First-principles data

formula, space group, case, functional, largest shift of a host atom [Å]
orthorhombic ZnO, Imm2, "neutral interstitial oxygen, under -4.5% of biaxial strain in the (110) plane, 32-atom cell", PBEsol, 0.593